DFT results

When a free-standing HfO2 slab (parent phase: polar orthorhombic Pca21, orientation: (111), cation layers: 8) (c as the polar axis, lateral cell dimensions optimized, areas of the unrelaxed slab, no adsorbates) is calculated with LDA on r²SCAN+rVV10 geometries (remark: not checked against measurements), the energy of the parent bulk crystal relative to the bulk monoclinic (P21/c) phase is 48.6 meV per cation and the vacuum level on the side the polarization points toward minus that on the opposite side is -3.46 eV.